Computed values

According to RPBE, As_Si substitutional defect at the coincidence-site interface of tetragonal-phase MoSi2(110) and Ta-terminated WC-structured TaN(0001) (1 solute per 0.71 nm², 4:9 surface unit cell match, twist angle 0.1°, TaN strain 2.8% and 2.5%) (remark: not checked against measurements; an idealized interface, with no sites tried inside the TaN) has a segregation energy from a substitutional site in bulk MoSi2 (negative if bound) (most stable site) of -0.16 eV.
At the r2SCAN meta-GGA level, Sb substituting for Si at the coincidence interface of tetragonal MoSi2(110) with bcc Ta(110) (substituting on the most open Si site, one solute atom per 1.06 nm², matched at 3:7 surface cells, rotated by 24.7°, Ta strained by 1.4% and -3.1%) (remark: not checked against measurements; an idealized interface, with no sites tried inside the Ta) shows a segregation energy from a substitutional site in bulk MoSi2 (negative if bound) of -0.41 eV.